Task: estimate the r2SCAN+rVV10 result for the hexagonal WN(0001)/cubic Ca<sub>3</sub>SnO(110) interface.
Answer: d<sub>min</sub> (film–substrate) 2.27 angstrom and interface dipole barrier 5.11 eV